Computed values

With r²SCAN, we obtain for Mg diffusing by the vacancy mechanism in Ta2N in P-31m, trigonal (substituting for Ta, as a complex with a vacant Ta site) (remark: not checked against measurements) an impurity–vacancy binding energy (positive if attractive) of 0.00 eV. Calculations on Sc migration by the vacancy mechanism in RuAl in Pm-3m (starting from Sc on Ru's site and a vacancy of Ru, whose lowest pair has Sc moved to Al's site) with RPBE on r²SCAN geometries (remark: not checked against measurements; the host rearranges differently round the pair and the lone vacancy) yield an impurity–vacancy binding energy (positive if attractive) of 0.08 eV. With optB86b-vdW on r²SCAN geometries, we obtain for Os diffusing by the vacancy mechanism in TiSi2 in Fddd, orthorhombic (replacing titanium, with a titanium-site vacancy as its partner, axes labelled in order of increasing length a, b, c) (remark: not checked against measurements) an impurity–vacancy binding energy (positive if attractive) of 0.36 eV. Calculations on Be migration by the vacancy mechanism in Ni2Si in Pnma (on Ni's site, paired with a vacancy of Ni, axes b < a < c) with RPBE on r²SCAN geometries (remark: not checked against measurements) yield an impurity–vacancy binding energy (positive if attractive) of 0.13 eV. With optB86b-vdW on r²SCAN geometries, we obtain for Mg diffusing by the vacancy mechanism in IrAl in Pm-3m, cubic (substituting for Ir, as a complex with a vacant Ir site) (remark: not checked against measurements) an impurity–vacancy binding energy (positive if attractive) of 0.10 eV. With optB86b-vdW on r²SCAN geometries, we obtain for Ag diffusing by the vacancy mechanism in MoP in P-6m2, hexagonal (substituting for P, as a complex with a vacant P site) (remark: not checked against measurements) an impurity–vacancy binding energy (positive if attractive) of 0.04 eV. Calculations on Bi migration by the vacancy mechanism in NbN in P-6m2 (on N's site, paired with a vacancy of N) with PBEsol on r²SCAN geometries (remark: not checked against measurements) yield an impurity–vacancy binding energy (positive if attractive) of 0.55 eV. With PBEsol on r²SCAN geometries, we obtain for La diffusing by the vacancy mechanism in Ni3Si in Pm-3m, cubic (substituting for Ni, as a complex with a vacant Ni site) (remark: not checked against measurements; the host rearranges differently round the pair and the lone vacancy; in the lowest pair an atom of Si has filled the Ni vacancy and left its own site empty) an impurity–vacancy binding energy (positive if attractive) of 2.33 eV. With RPBE on r²SCAN geometries, we obtain for Ca diffusing by the vacancy mechanism in Ti2AlC in P63/mmc, hexagonal (substituting for Al, as a complex with a vacant Al site) (remark: not checked against measurements; a structure wasn't relaxed in its final electronic state) an impurity–vacancy binding energy (positive if attractive) of 0.00 eV. Calculations on Pt migration by the vacancy mechanism in TiSi in Pnma (on Si's site, paired with a vacancy of Si, axes b < c < a) with PBEsol on r²SCAN geometries (remark: not checked against measurements) yield an impurity–vacancy binding energy (positive if attractive) of 0.28 eV. With optB86b-vdW on r²SCAN geometries, we obtain for Be diffusing by the vacancy mechanism in ZrN in Fm-3m, cubic (substituting for Zr, as a complex with a vacant Zr site) (remark: not checked against measurements) an impurity–vacancy binding energy (positive if attractive) of 0.32 eV. Calculations on Fe diffusing by the vacancy mechanism in HfN in Fm-3m, cubic (substituting for Hf, as a complex with a vacant Hf site) with r²SCAN (remark: not checked against measurements) yield an impurity–vacancy binding energy (positive if attractive) of -0.01 eV. With r²SCAN, we obtain for Os diffusing by the vacancy mechanism in TaSi2 in P6222, hexagonal (substituting for Ta, as a complex with a vacant Ta site) (remark: not checked against measurements) an impurity–vacancy binding energy (positive if attractive) of 0.45 eV. With PBEsol on r²SCAN geometries, we obtain for Ta diffusing by the vacancy mechanism in MoC in P-6m2, hexagonal (substituting for Mo, as a complex with a vacant Mo site) (remark: not checked against measurements) an impurity–vacancy binding energy (positive if attractive) of 0.22 eV. With optB86b-vdW on r²SCAN geometries, we obtain for Re diffusing by the vacancy mechanism in NiAl in Pm-3m, cubic (substituting for Al, as a complex with a vacant Al site) (remark: not checked against measurements; in the lowest pair an atom of Ni has filled the Al vacancy and left its own site empty) an impurity–vacancy binding energy (positive if attractive) of 0.32 eV. With r²SCAN, we obtain for Mn migration by the vacancy mechanism in TaN in P-6m2 (on N's site, paired with a vacancy of N) (remark: not checked against measurements) an impurity–vacancy binding energy (positive if attractive) of 0.93 eV. With PBEsol on r²SCAN geometries, we obtain for Ta diffusing by the vacancy mechanism in Mo3Al in Pm-3n, cubic (substituting for Mo, as a complex with a vacant Mo site) (remark: not checked against measurements) an impurity–vacancy binding energy (positive if attractive) of 0.18 eV. Calculations on W diffusing by the vacancy mechanism in Mo3Si in Pm-3n, cubic (substituting for Mo, as a complex with a vacant Mo site) with RPBE on r²SCAN geometries (remark: not checked against measurements) yield an impurity–vacancy binding energy (positive if attractive) of 0.03 eV. Calculations on Fe diffusing by the vacancy mechanism in NbB2 in P6/mmm, hexagonal (substituting for Nb, as a complex with a vacant Nb site) with optB86b-vdW on r²SCAN geometries (remark: not checked against measurements) yield an impurity–vacancy binding energy (positive if attractive) of -0.02 eV. Calculations on Ge migration by the vacancy mechanism in RhAl in Pm-3m (on Al's site, paired with a vacancy of Al) with RPBE on r²SCAN geometries (remark: not checked against measurements) yield an impurity–vacancy binding energy (positive if attractive) of 0.37 eV. Calculations on Fe diffusing by the vacancy mechanism in V2N in P-31m, trigonal (V-site substitutional–vacancy pair, vacancy also on the V site) with r²SCAN (remark: not checked against measurements) yield an impurity–vacancy binding energy (positive if attractive) of 0.26 eV. Calculations on Ti diffusing by the vacancy mechanism in HfB2 in P6/mmm, hexagonal (substituting for Hf, as a complex with a vacant Hf site) with PBEsol on r²SCAN geometries (remark: not checked against measurements; may not be converged with the cell's size) yield an impurity–vacancy binding energy (positive if attractive) of 0.00 eV. Calculations on Cu migration by the vacancy mechanism in ZrSi2 in Cmcm (on Zr's site, paired with a vacancy of Zr, axes c < a < b) with optB86b-vdW on r²SCAN geometries (remark: not checked against measurements) yield an impurity–vacancy binding energy (positive if attractive) of -0.08 eV. With r²SCAN, we obtain for K diffusing by the vacancy mechanism in TiAl3 in I4/mmm, tetragonal (substituting for Al, as a complex with a vacant Al site) (remark: not checked against measurements) an impurity–vacancy binding energy (positive if attractive) of 0.94 eV. Calculations on Hf diffusing by the vacancy mechanism in ScAl in Pm-3m, cubic (substituting for Sc, as a complex with a vacant Sc site) with RPBE on r²SCAN geometries (remark: not checked against measurements) yield an impurity–vacancy binding energy (positive if attractive) of 0.06 eV. With r²SCAN, we obtain for Mg diffusing by the vacancy mechanism in RhSi in Pnma, orthorhombic (substitutional on the Si site, paired with a Si vacancy, b < a < c setting) (remark: not checked against measurements) an impurity–vacancy binding energy (positive if attractive) of 0.28 eV. With optB86b-vdW on r²SCAN geometries, we obtain for Au diffusing by the vacancy mechanism in RuSi in Pm-3m, cubic (substituting for Si, as a complex with a vacant Si site) (remark: not checked against measurements; may not be converged with the cell's size) an impurity–vacancy binding energy (positive if attractive) of -0.07 eV. Calculations on Fe diffusing by the vacancy mechanism in WC in P-6m2, hexagonal (substituting for W, as a complex with a vacant W site) with optB86b-vdW on r²SCAN geometries (remark: not checked against measurements) yield an impurity–vacancy binding energy (positive if attractive) of 0.06 eV. Calculations on Pd migration by the vacancy mechanism in CoSi2 in Fm-3m (starting from Pd on Si's site and a vacancy of Si, whose lowest pair has Pd moved to Co's site) with RPBE on r²SCAN geometries (remark: not checked against measurements; a structure wasn't relaxed in its final electronic state; the host rearranges differently round the pair and the lone vacancy) yield an impurity–vacancy binding energy (positive if attractive) of 0.79 eV. With PBEsol on r²SCAN geometries, we obtain for Sn diffusing by the vacancy mechanism in TiN in Fm-3m, cubic (substituting for N, as a complex with a vacant N site) (remark: not checked against measurements) an impurity–vacancy binding energy (positive if attractive) of 0.25 eV. Calculations on Na diffusing by the vacancy mechanism in Ni2Al3 in P-3m1, trigonal (substituting for Ni, as a complex with a vacant Ni site) with r²SCAN (remark: not checked against measurements; the host rearranges differently round the pair and the lone vacancy; in the lowest pair an atom of Al has filled the Ni vacancy and left its own site empty) yield an impurity–vacancy binding energy (positive if attractive) of 1.33 eV. With PBEsol on r²SCAN geometries, we obtain for Hf diffusing by the vacancy mechanism in Ru2Al3 in I4/mmm, tetragonal (substituting for Al, as a complex with a vacant Al site) (remark: not checked against measurements; a lower, disordered structure isn't counted) an impurity–vacancy binding energy (positive if attractive) of 0.01 eV.